We ran r2SCAN+rVV10 on rhombohedral Al4C3 (biaxially strained by +1.5% in the (11-20) plane, cell otherwise fixed) and found that its theoretical minimum direct energy gap is 2.314 eV.
We ran rVV10 on Mo3S2SeTe3 [Cm] (at 2 GPa) and found that its average volume per atom is 22 Å^3/atom.
We ran r2SCAN meta-GGA on BaMg5P4 [P-3m1] and found that its unit-cell parameter a is 4.255 Å, its cell length c is 14.15 Å, its ρ is 2.864 g/cm3, its average nearest-neighbor distance is 2.673 Å, its distance from phosphorus to the closest atom in its first coordination shell is 2.570 Å and its d_max from P to its first coordination shell is 2.889 Å.
When K3In2Cl5 [I4/mmm] is calculated with PET-OMat-S (machine-learned potential) (remark: without LO-TO splitting), the highest optical phonon frequency at Γ is 164 1/cm.
We ran r2SCAN meta-GGA on LaZnPO [R-3m] and found that its min. optical phonon freq. at Γ (imag. as negative) is 73.20 1/cm.
When Hf2CoPtGe2 [P3m1] is calculated with r2SCAN meta-GGA, the ΔEf is -0.7 eV atom⁻¹.
When AlIn3P2AsSb [P1] (-1% uniaxial strain along [010]) is calculated with HSE06 hybrid DFT, the theoretical minimum direct energy gap is 1.223 eV, the energy difference ΔE with respect to the unstrained lattice is 0.512 meV atom⁻¹ and the applied uniaxial stress (σ > 0 for tension) is -0.601 GPa.
We ran SevenNet-l3i5 (machine-learned potential) on VPt4 [I4/m] and found that its bulk modulus K is 241 GPa.
When Fr2ZnF5 [P4/mmm] (-1% uniaxial strain along [110]) is calculated with PET-MAD-S 1.6 (machine-learned potential), the min. optical phonon freq. at Γ (imag. as negative) is 39.11 1/cm.
We ran DFT (PBEsol) on LaScOs [P4/nmm] and found that its DOS near EF (about ±0.2 eV) is 0.770 states/eV per atom, its Drude plasma energy ħω_p averaged over directions is 3.162 eV, its ħω_p,c is 3.597 eV and its ρ × λ parallel to the c axis is 16.59 10⁻¹⁶ Ω m².
We ran HSE06 hybrid DFT on LuCuGe [P63/mmc] (on the lattice of LuCuSi) and found that its min. optical phonon freq. at Γ (imag. as negative) is -69.63 1/cm.
We ran r2SCAN meta-GGA on Pb3Sn3S2Se4 [P-3m1] (+2.25% uniaxial strain along [1-100]) and found that its min. optical phonon freq. at Γ (imag. as negative) is -59.38 1/cm.
When BSeCl [Amm2] is calculated with rVV10, the min. optical phonon freq. at Γ (imag. as negative) is 70.91 1/cm.
When Cs2VOF5 [I4mm] is calculated with DFT (PBEsol) (remark: doubtful), the effective mass of electrons is 8.28 m0.
When Sr2GeO4 [I4/mmm] (biaxially strained by +1% in the (001) plane) is calculated with DFT (PBEsol), the average volume per atom is 13 Å^3/atom.
When Ru3Sb [P6_3/mmc] is calculated with WC (remark: doubtful: it includes the strain energy of another functional's geometry), the ΔEf is 0.3 eV atom⁻¹.
When L21 TiCo2Ge (biaxially strained by +1% in the (110) plane) is calculated with r2SCAN meta-GGA, the average volume per atom is 12 Å^3/atom.
We ran HSE06 hybrid DFT on Ba2CuAu [P6_3/mmc] ([1-100] axis strained uniaxially by -0.75%) and found that its average volume per atom is 39 Å^3/atom.
When Sr2Cr3As2O2 [I-4m2] (biaxially strained by -2% in the (001) plane) is calculated with r2SCAN meta-GGA, the magnetization M is 0.4 μB per atom.
When B4AsP3 [Cm] is calculated with PET-OMAD-S (machine-learned potential), the bulk modulus K is 153 GPa.
We ran HSE06 hybrid DFT on Sr2ScAg3 [P4/mmm] (remark: without LO-TO splitting) and found that its highest optical phonon frequency at Γ is 156 1/cm.
We ran SevenNet-l3i5 (machine-learned potential) on MgAgSeSO6 [Cm] and found that its average volume per atom is 16 Å^3/atom.
When ordered AlSe0.5S0.5 [Cm] is calculated with r2SCAN+D3(BJ), the ΔEf is -0.9 eV atom⁻¹.
When WMoRhCu [Pmmm] is calculated with DFT-LDA, the DOS near EF (about ±0.2 eV) is 0.920 states/eV per atom and the average Fermi velocity is 3.707 10⁵ m/s.
We ran PBEsol+SOC on Mg4RhAg [P4/mmm] (at 3 gigapascals) and found that its DOS near EF (about ±0.2 eV) is 0.282 states/eV per atom.
When MgMn4Sn [F-43m] is calculated with r2SCAN meta-GGA, the average volume per atom is 13 Å^3/atom.
We ran HSE06 hybrid DFT on La2NiCuC [P4/mmm] (lattice fixed to that of La2NiZnC) and found that its theoretical VBM–CBM gap is 0.0 eV.
We ran AM05 on BaZn3Ga [I4mm] and found that its DOS near EF (about ±0.4 eV) is 0.568 states/eV per atom.
We ran DFT (PBEsol) on Ba2AgCuSb2 [P-6m2] and found that its Hill shear modulus is 29.40 GPa, its Young's modulus (Voigt–Reuss–Hill average) is 73.18 GPa, its single-crystal elastic constant C11 is 104.1 GPa, its single-crystal elastic constant C12 is 35.85 GPa, its single-crystal elastic constant C13 is 27.83 GPa and its single-crystal elastic constant C33 is 58.44 GPa.
We ran MACE-MPA-0 (machine-learned potential) on Na2TlPSe4 [I-42m] and found that its min. optical phonon freq. at Γ (imag. as negative) is 16.24 1/cm.
When SrC2 [C2/c] (on the lattice of BaC2) is calculated with HSE06 hybrid DFT, the theoretical minimum direct energy gap is 4.303 eV.
We ran LDA (VWN) on W3Fe5 [P4/mmm] and found that its magnetization M is 1.1 μB per atom.